DFT results

Calculations on h-Al2Ti with r²SCAN yield a density of states within about 0.2 eV of the Fermi level of 0.406 states/eV per atom.
With LDA, we obtain for a (001) slab of IrNbSi [Pnma, no. 62] (14.5 Å slab) a density of states within about 0.2 eV of the Fermi level of 0.650 states/eV per atom.
With GGA-PBEsol, we obtain for the (100) surface of La2Bi [I4/mmm] (4.6 Å film) a density of states within about 0.2 eV of the Fermi level of 1.984 states/eV per atom.
With LDA, we obtain for a (010) slab of ordered NiGe0.5Si0.5 [Pmc21, no. 26] (11.3 Å slab) a density of states within about 0.2 eV of the Fermi level of 0.486 states/eV per atom.
With GGA-PBE, we obtain for a slab model of the (010) surface of ordered WGe0.5Si1.5 (t_film ≈ 12 Å, surface ∥ parent {110}_tet, Pd replacing the outermost Ge) a density of states within about 0.2 eV of the Fermi level of 0.484 states/eV per atom.
With LDA (VWN), we obtain for Fe2MoB4 [Immm, no. 71] a density of states within about 0.2 eV of the Fermi level of 0.571 states/eV per atom, a spin polarisation near the Fermi level of -57.96 % and a largest spin moment on one atom of 0.670 μB.
Calculations on the (010) surface of NbTiGe2 [Cmmm] (7.2 Å film) with GGA-PBE yield a density of states within about 0.2 eV of the Fermi level of 0.771 states/eV per atom.
With LDA, we obtain for a slab model of the (0001) surface of SnMg3 (around 10 angstroms thick, outermost magnesium swapped out for cadmium) (remark: doubtful) a density of states within about 0.2 eV of the Fermi level of 0.362 states/eV per atom.
With r²SCAN, we obtain for a (001) slab of lautite (CuAsS) [Pnma, no. 62] (5.5 Å slab) a density of states within about 0.2 eV of the Fermi level of 0.305 states/eV per atom.
Calculations on SnAgAu2 [P-6m2, no. 187] with GGA-PBEsol yield a density of states within about 0.2 eV of the Fermi level of 0.509 states/eV per atom, an elastic constant C11 of 88.25 GPa, an elastic constant C12 of 102.3 GPa, an elastic constant C13 of 89.02 GPa, an elastic constant C33 of 147.1 GPa and an elastic constant C44 of 28.23 GPa.
Calculations on a (11-20) slab of TaAlCSi [R3m, no. 160] (6.1 Å slab) with AM05 yield a density of states within about 0.2 eV of the Fermi level of 0.425 states/eV per atom.
Calculations on Ru3Re [P63/mmc, no. 194] with r²SCAN yield a density of states within about 0.2 eV of the Fermi level of 0.668 states/eV per atom.
With GGA-PBEsol, we obtain for a (11-20) slab of Al2Co [P-3m1, no. 164] (5.5 Å slab) a density of states within about 0.2 eV of the Fermi level of 0.892 states/eV per atom, a spin polarisation near the Fermi level of -31.20 % and a largest spin moment on one atom of 1.088 μB.
Calculations on a (0001) slab of hcp silver [P63/mmc, no. 194] (21.1 Å slab) with SCC-DFTB (tight binding) yield a density of states within about 0.2 eV of the Fermi level of 0.344 states/eV per atom.
Calculations on FeB-type TiSi [Pnma] with AM05 yield a density of states within about 0.2 eV of the Fermi level of 0.315 states/eV per atom.
With GGA-PBE, we obtain for a slab model of the (11-20) surface of NiCrTe2 (~8 Å thick) a density of states within about 0.2 eV of the Fermi level of 0.753 states/eV per atom, a spin polarisation near the Fermi level of 28.40 % and a largest spin moment on one atom of 3.027 μB.
With r²SCAN, we obtain for FeMnV2 [P4/mmm, no. 123] (remark: doubtful) a density of states within about 0.2 eV of the Fermi level of 0.425 states/eV per atom, a mean Fermi velocity of 4.635 10⁵ m/s, a spin polarisation near the Fermi level of 40.45 % and a largest spin moment on one atom of 2.927 μB.
Calculations on Al4CuTi [Amm2, no. 38] with AM05 yield a density of states within about 0.2 eV of the Fermi level of 0.340 states/eV per atom.
With r²SCAN, we obtain for a slab model of the (001) surface of nickel monosilicide (around 11 angstroms thick, outermost nickel swapped out for titanium) a density of states within about 0.2 eV of the Fermi level of 0.506 states/eV per atom.
Calculations on a (110) slab of Al2TaTi [Pmmm, no. 47] (6.9 Å slab) with GGA-PBE yield a density of states within about 0.2 eV of the Fermi level of 1.031 states/eV per atom.
Calculations on the (11-20) surface of CSi3 [R3m] (4.9 Å film) with LDA yield a density of states within about 0.2 eV of the Fermi level of 0.354 states/eV per atom.
Calculations on CeTe [Fm-3m] with GGA-PBEsol yield a density of states within about 0.2 eV of the Fermi level of 3.831 states/eV per atom, a spin polarisation near the Fermi level of 73.97 % and a largest spin moment on one atom of 0.777 μB. Experiment gives CeTe (Fm-3m) an ordered moment of 0.2 μB (NaCl structure, for Ce).
With LDA, we obtain for a two-dimensional crystal of Pt3VSe8 [P-3m1, no. 164] (layer count 1) a density of states within about 0.2 eV of the Fermi level of 0.311 states/eV per atom, a spin polarisation near the Fermi level of 79.69 % and a largest spin moment on one atom of 1.306 μB.
With GGA-PBE, we obtain for the (010) surface of WMoC [P21212] (5.2 Å film) a density of states within about 0.2 eV of the Fermi level of 0.663 states/eV per atom.